BaSrLa₂F₁₀ [C2]; SevenNet-l3i5 (machine-learned potential) (remark: doubtful: the cell and its end members may not have kept one structure); energy relative to the composition-weighted average of BaLaF₅ and SrLaF₅ in their C2/c forms: 2.654 meV atom⁻¹